Calculated properties

H at the Σ19 (331)[1-10] symmetric tilt grain boundary in fcc Cu, most stable site, one solute atom per 1.11 nm² / DFT-r2SCAN / shortest H–Cu interatomic distance involving the solute: 1.78 angstrom / H solute charge from Bader analysis: -0.29 e / V_Voronoi of the H solute: 7.5 Å^3